Simulation summary

| Crystal | Symmetry | System | Functional | Result |
|---|---|---|---|---|
| ordered W$_{0.5}$Mo$_{0.5}$Te$_{2}$ | Pmma, #51 | nanosheet, 1 layer thick | rev-vdW-DF2 | mean distance to the nearest neighbour 2.730 Å; height between the outermost atoms 3.635 Å; lattice constant a 3.532 Å; lattice constant b 6.118 Å |
| Mg$_{2}$AsI | R3m, #160 | (11-20) surface, thickness t = 11.0 Å | PBEsol | mean distance to the nearest neighbour 2.587 Å; distance between the film's outermost nuclei 9.408 Å; shortest distance between two atoms 2.452 Å |